## bare 4H-SiC(11-20), recoil ejection of C from the surface, kick along the outward normal to the C atom, which has 3 C-Si bonds to the surface and is outermost, 1.07 nm² cell at 0 K, one trajectory after a recoil of 10.97 eV
r²SCAN molecular dynamics results
magnetic moment from the spin density inside the C's atomic spheres at a simulation time of 4.13 fs: 0.00 μ_B
magnetic moment from the spin density inside the C's atomic spheres at a simulation time of 8.68 fs: 0.00 μ_B
magnetic moment from the spin density inside the C's atomic spheres at a simulation time of 13.15 fs: 0.00 μ_B
magnetic moment from the spin density inside the C's atomic spheres at a simulation time of 19.85 fs: 0.80 μ_B
magnetic moment from the spin density inside the C's atomic spheres at a simulation time of 27.96 fs: 0.88 μ_B
magnetic moment from the spin density inside the C's atomic spheres at a simulation time of 39.42 fs: 0.95 μ_B